TPSS predicts that the cesium tin lead bromide Cs2SnPbBr6 (#83) (remark: doubtful: it includes the strain energy of another functional's geometry) has a ΔE_mix vs. P4/mbm CsPbBr3 and P4/mbm CsSnBr3 of 1.332 meV per atom.
mBEEF gives the cesium tin lead bromide Cs4SnPb3Br12 (#87) (remark: doubtful: it includes the strain energy of another functional's geometry) a ΔE_mix vs. P4/mbm CsPbBr3 and P4/mbm CsSnBr3 of 0.965 meV per atom.